Simulation summary

Calculations on In3AlAs4 in R-3m (cell parameters taken from In3AlP4) with hybrid DFT (HSE06) yield a calculated electronic band gap of 0.00 eV.
Calculations on Ta3WCo8 in R3m (no spin) with DFT (LDA) (remark: doubtful: it includes the strain energy of another functional's geometry) yield an E − E(FM start) of -0.74 meV per Co atom.
With PET-MAD-S 1.6 (machine-learned potential), we obtain for Tl2PbBr4 in C2/m (remark: without LO-TO splitting) a highest optical phonon frequency at Γ of 136 cm⁻¹.
Calculations on B4P3As in R3m with DFT (LDA) yield an orientationally averaged effective hole mass (harmonic average) of 0.282 m₀.
With DFT (PBEsol), we obtain for UAuGa in P63/mmc a net spin moment of 0.92 μB per atom.
Calculations on In7Pb5 in Pmm2 with PET-MAD-S 1.6 (machine-learned potential) yield a lowest zone-center optical phonon frequency (negative if imaginary) of 12.86 cm⁻¹.
With DFT (PBEsol), we obtain for CuCrTe2 in R-3m (at 8 GPa) a cell volume per atom of 20.8 Å³/atom.
Calculations on K2NaLiPbO4 in Cm with MS2 (remark: doubtful: it includes the strain energy of another functional's geometry) yield a formation energy from the elements of -1.43 eV atom⁻¹.
With DFT (LDA), we obtain for C18H8N4O2 in C2/m a calculated Eg (direct) of 1.167 eV.
With hybrid DFT (HSE06), we obtain for In2GaAs3 in C2/m (at 2 GPa) a density of states N(E) averaged over approximately EF ± 0.4 eV of 0.248 states/eV per atom.
With SevenNet-0 (machine-learned potential), we obtain for YSc6InN8 in C2/m a bulk elastic modulus of 194 GPa.
Calculations on D019 Ti3Sn with DFT (PBEsol) (remark: doubtful: the average over energy may be far from the value at the Fermi level itself, and can even change the other way) yield a density of states N(E) averaged over approximately EF ± 0.2 eV of 1.068 states/eV per atom.